First-principles data

Crystal; Symmetry; Case; Method; Result
dysprosium iridium germanide (DyIrGe2); Immm; -; r2SCAN+rVV10; "shear modulus of elasticity 62 GPa; elastic modulus (E) 163 GPa"
hafnium molybdenum carbide (Hf2Mo2C3); R-3m; double counting: fixed, bands: pbesol, kelvin: 600; PBEsol+DMFT at 600 K with a fixed double counting, paramagnetic; "band gap of the paramagnetic state from DMFT 0.0 eV; DMFT mass renormalization 1.07; γ_DMFT per f.u. 7.4 mJ/(mol K²); long-lived local magnetic moment (DMFT) 0.09 Bohr magnetons; DMFT local moment μ_loc (instantaneous) 1.758 Bohr magnetons"